AgCo [P3̄m1], (101̄0)-oriented surface, 4.7 Å thick film; PBEsol (remark: doubtful: this method may have relaxed the cell to another structure than the given one); density of states within about 0.2 eV of the Fermi energy: 0.961 states/eV per atom; spin polarization near the Fermi level: -69.19 %; highest spin magnetic moment among all atomic sites: 1.810 μ_B
Mn₂SrSiGe [Cmcm]; SevenNet-l3i5 (machine-learned potential) (remark: doubtful: it relaxed to a cell whose proportions differ from the given one's by over 8%); polycrystalline transverse sound velocity: 2.727 km/s; elastic-constant Debye temperature T_D: 339.5 K
Bi₃Pu₄Sb [Pm3̄m]; HSE06; density of states within about 0.4 eV of the Fermi energy: 1.117 states/eV per atom; spin polarization near the Fermi level: 84.40 %; highest spin magnetic moment among all atomic sites: 5.122 μ_B
AlMg₅Ca₆ [C2/m]; r2SCAN; density of states within about 0.4 eV of the Fermi energy: 0.682 states/eV per atom
CoRhW₂ [I4/mmm], aluminum at the cobalt position (Al_Co), site fraction 1/8; r2SCAN; cell parameter a: 3.792 Å; lattice parameter c: 7.753 Å; average nearest-neighbor distance at the 12-coordinate dopant site: 2.738 Å; lattice volume change on a per-atom basis: 1.043 %
WRu2Ir [Cmcm]; PBEsol; compression modulus: 359 GPa
PtSi₂ [Pnnm]; r2SCAN+SOC; formation energy from the elements: -0.4 eV atom⁻¹
Cu₂YLaO₄ [P3̄m1], (112̄0)-oriented surface, 5.5 Å thick film; HSE06; mean nearest-neighbor separation: 1.912 Å; separation of the film's two opposite outermost atomic planes: 3.683 Å; minimum atomic pair distance r_min: 1.796 Å
RhRuTi₂ [Fm3̄m], (110)-oriented surface, 6.5 Å thick film; PBEsol; WF: 4.5 eV
ordered Hf₀.₂Ti₀.₈Te₂ [P3̄m1], arsenic at the tellurium position (As_Te) (site 5 of 5), site fraction 1/30; PET-OMat-S (machine-learned potential) (remark: doubtful: it includes the strain energy of another functional's geometry); substitution energy: 0.7 eV
Ba₂NaO₆At [Fm3̄m]; DD-RSH-CAM; calculated E_gap: 4.2 eV
Ba3Ag5, (110) film, about 9 Å thick, with Sr for the outermost Ba; r2SCAN; WF: 2.9 eV